Computed values

Ag<sub>5</sub>Cl<sub>3</sub>IBr in Imm2, orthorhombic was studied in GFN1-xTB (tight binding) (remark: doubtful: the cell and its end members may not have kept one structure), where its enthalpy of mixing ΔH<sub>mix</sub> from the Immm end members Ag<sub>5</sub>Cl<sub>3</sub>I<sub>2</sub> and Ag<sub>5</sub>Cl<sub>3</sub>Br<sub>2</sub> equals -3.091 meV/atom.